crystal, case, method, remark, electric quadrupole coupling constant C_Q of the O-17 nucleus [MHz]
amorphous InGaZnO_x (In/Ga/Zn molar ratio 2/1/3), "O atom (bonded to 3 In and 1 Zn; 3.14 Å from the defect) at an O vacancy (charge 0; the missing O was bonded to 3 In; nearest metals In at 1.9 Å, In at 2.0 Å, In at 2.6 Å, Ga at 2.7 Å and Ga at 3.2 Å)", HSE06 on r2SCAN geometries, such values missed their lab check; a learned potential made the glass, 2.31